According to evGW0@r²SCAN, tetragonal ordered In$_{0.2}$Ga$_{0.8}$P$_{0.2}$Sb$_{0.8}$ (I-4) has a calculated electronic band gap of 1.03 eV.
At the r²SCAN level, trigonal Ni$_{2}$Co$_{4}$Al$_{3}$ (P-3m1) (at the lattice parameters of Ti$_{2}$Co$_{4}$Al$_{3}$) shows a magnetization M of 0.77 μ_B/atom.
According to PBEsol, orthorhombic MoCr$_{5}$AlGa (Pmm2) (+2.4% (001) biaxial strain) has an average DOS within approximately ±0.2 eV of the Fermi level of 0.676 states/eV per atom, a strain energy per atom of 19.37 meV atom⁻¹ and a direction-averaged in-plane stress σ$_{ip}$ (positive for tension) of 10.33 GPa.
At the r²SCAN-L level, orthorhombic Ag$_{2}$Zn$_{5}$Al (Pbam) shows an average DOS within approximately ±0.4 eV of the Fermi level of 0.278 states/eV per atom.
At the HSE06 level, trigonal Sr$_{2}$CoZnO$_{2}$Te$_{2}$ (P3m1) shows a cell volume per atom of 23.5 Å³ per atom.
At the PBEsol level, hexagonal SrNiO$_{3}$ (P6$_{3}$mc) shows a static dielectric constant of 19.0.
According to PBEsol, cubic HfRhCoGa (F-43m) has a frequency of the lowest Γ-point optical mode (negative values denote imaginary frequencies) of 178.8 1/cm.
At the PBEsol level, Ni2Cu4Al9 (P-3m1) (at 10 GPa) shows a cell volume per atom of 13.3 Å³ per atom.